A C atom (in C10H8Mg; bonded to H and 2 C, and to 3 Ta of the surface) of reacted MgCp2 (split into C10H8Mg (on Ta) and 2 × H (on Ta)) on bare Ta(110) (coverage 0.81 per nm²) was studied in PBEsol ΔSCF on r2SCAN+rVV10 geometries (remark: its lab check passed, but had no case like this; other products may be lower), where its C 1s core-level binding energy (CLBE, Fermi-level reference, aligned to one measured peak) equals 284.81 eV.
Within r2SCAN+rVV10 on rescaled r2SCAN geometries, the V_Si–Ar complex in hexagonal Ti5Si3 (P63/mcm) (8-fold Ti-coordinated Ar, E_f(V_Si) included, relative to Ar(g) and removed Si in its elemental phase) (remark: not checked against measurements) is found to have a dissolution energy neglecting zero-point vibrations of 8.05 eV and an energy of solution corrected for zero-point vibrations using r2SCAN frequencies of 8.08 eV.
the reaction Ru(cymene)(chd)* → Ru(cyclo[C(CH(CH2)(CH3))CHCHC(CH3)CHCH])(chd)* + H* on Ru(10-15) precovered with 11.8 H per nm² (1.69 nm² cell, chd: 1,3-cyclohexadiene, cymene: p-cymene) was studied in RPBE//rev-vdW-DF2 (remark: the barrier may be far too high, as the path may not begin at the reactant's lowest pose), where its apparent activation energy relative to the gas-phase reactant equals 1.76 eV and its coverage-induced shift of the transition-state energy from its clean-surface value, both relative to the gas phase equals 2.80 eV.
a vacuum-separated HfO2 (111) slab containing 6 cation planes and constructed from the non-centrosymmetric orthorhombic structure (space group Pca2_1) (polar axis c, with 1 × (OH⁻ added on the positive face and H⁺ added on the negative face), doped with 2 N for O and 1 O vacancy per 45 Å² cell, dopants in the outermost cation layer at the polarization's negative face) was studied in r2SCAN+rVV10 (remark: this method missed its lab check; includes a lasting rearrangement of the host; the doped film is only metastable with the dopants in the middle), where its segregation energy E_seg relative to the slab center (negative = favorable) equals -0.851 eV per N.
Within DFT-HSE06, a substitutional Au atom complexed with the Cr interstitial in Si (charge -1, spin 2, about Cs symmetry, nucleus: Si with 4 Si at 2.36 Å, 6.08 Å from the atom with the most spin, mean of 2 alike) (remark: sensitive to the k-mesh) is found to have a Voronoi atomic spin population ρ of -0.023 electrons, an atomic s spin population ρ_s (PAW sphere) of -0.003 electrons, a site-projected net spin of p character (PAW sphere) of -0.009 electrons and a d-orbital spin population in the atom's PAW sphere of -0.001 electrons.
the surface reaction Ni(CH2CHCH2)2_ad → Ni(CH2CHCH2)(CH2CCH2)_ad + H_ad on Si-terminated NiSi2(111) in the presence of 15.6 coadsorbed Ni per nm² (slab cell with a surface area of 1.15 nm²) was studied in rev-vdW-DF2 (remark: this method missed its lab check on clean surfaces' barriers), where its apparent activation energy relative to the gas-phase reactant equals -1.54 eV.
the reaction Ta(NH2)Cp(CO)3* → Ta(NH2)Cp(CO)2* + CO* on N-terminated ε-TaN(10-11) was studied in r2SCAN+rVV10//rev-vdW-DF2 (remark: the same calculation in rev-vdW-DF2 missed its lab check; no saddle was found on the path), where its energy barrier of the proposed pathway from the adsorbed reactant equals 0.14 eV.
Within DFT-r2SCAN, Sb-doped InGaZnO4 (R3m, 6.25% of Ga sites, 7.7×10²⁰ cm⁻³) (separate Ga and Zn layers, neutral dopants (periodic supercell), pristine r2SCAN lattice, site symmetry 3m, spin-orbit coupling excluded) (remark: not checked against measurements; another form is close in energy, and other methods may prefer it) is found to have a calculated bandgap from the top of the filled bands to the bottom of the empty bands in the doped cell, on the sampled k-mesh of 0.794 eV.
A W atom (bonded to 12 W at 2.61 to 3.30 Å; 3.4 Å from the defect's centre; 1.5 Å into the electrode from the electrode's outer plane that the polarization points towards) at Al on W's site (0.6 Å outside the electrode's outer plane that the polarization points towards) in a stack of slab of orthorhombic Hf0.5Zr0.5O2 between the (001) faces of two tungsten electrodes, with a further 6.0 O atoms per square nanometre was studied in DFT-r2SCAN (remark: one small model of the interface; the stack has a lower, rebuilt form), where its ground-state Bader charge of W equals -0.01 e.
a perovskite (SrZrO3)_8 cell with 1 O missing and Sc occupying 2 of the Zr positions (configuration: lowest-energy found, stress: none, space group: Pm, axes: pseudocubic (a ≤ b ≤ c)) was studied in DFT (LDA) (remark: not checked against measurements; includes local shifts around the defects), where its average Zr polar off-centering along a equals 0.000 angstrom, its mean Zr polar displacement along the b axis equals 0.022 angstrom, its avg. Zr polar shift ∥ c equals 0.017 angstrom and its ionic polarization calculated from formal charges equals 2.4 μC/cm².
Within DFT-r2SCAN, a dangling bond of Si3≡Si• type near the Si(001)/HfSiO4 interface (0.5 Å into the Si from interface 2, the lower (001) face of Si against HfSiO4, total charge +1, reaction: Si-H → bare Si + H in a nearby bond) (remark: one path at one site in one model; only H's modes are counted; the same calculation in HSE06 missed its lab check) is found to have a zero-point energy contribution to the forward reaction barrier for hydrogen (¹H) of -0.060 eV, a change in forward barrier height due to zero-point energy, deuterated of -0.043 eV, a zero-point vibrational energy correction to the reverse activation barrier, ordinary hydrogen (¹H) of -0.063 eV, a ZPVE correction to the reverse reaction barrier with D of -0.045 eV, a ZPE correction to ΔE_rxn with ordinary hydrogen (protium) of 0.003 eV and a zero-point energy contribution to ΔE of reaction, with deuterium of 0.002 eV.
An O atom (bonded to 3 Ga at 1.80 to 2.04 Å) in amorphous ternary oxide containing indium and gallium in a mole ratio of 1 to 5 (pristine, quenched model 7) was studied in r2SCAN with semicore states (remark: such values missed their lab check; a learned potential made the glass), where its ¹⁷O quadrupole coupling C_Q (eQV_zz/h) equals 5.67 MHz.